First-principles data

formula	system	functional	remark	result
the gas-phase ion-pair formation e⁻ + SiH2Br → SiHBr⁺ + H⁻ + e⁻	-	CCSD(T)//ωB97X-D3(BJ)	not checked against measurements	E<sub>th</sub> (thermochemical, 0 K) 10.79 eV
amorphous SiO<sub>2</sub> with one OH group per six Si atoms (Si<sub>36</sub>O<sub>75</sub>H<sub>6</sub> model)	reaction Si-O + NH3 → Si-NH2 + H-O of one molecule with one Si-O bond, typical-bond average, N = 3	rev-vdW-DF2 on r2SCAN+rVV10 geometries	the same calculation in r2SCAN+rVV10 missed its lab check on reaction energies; the glass is a bond-switching model	net reaction energy E<sub>rxn</sub> (reference: molecule in vacuum and empty glass matrix, negative values favorable) 0.88 eV
gas-phase reaction Pt(C2H4)(CO)3 → Pt(CO)3 + C2H4	-	PBE0-D3(BJ)	not checked against measurements	reaction enthalpy for bond cleavage at 298 K 32.7 kJ/mol; reaction entropy ΔS<sub>r</sub> (298 K, 1 bar) 138 J/(mol K)
amorphous In-Ga-Zn-O (In:Ga:Zn = 10:1:1)	O atom (bonded to 2 In and 1 Ga at 1.83 to 2.10 Å), pristine, quenched model 1	DFT-r2SCAN	such values missed their lab check; a learned potential made the glass	¹⁷O NMR quadrupolar coupling parameter C_Q 4.82 MHz; EFG asymmetry parameter η 0.18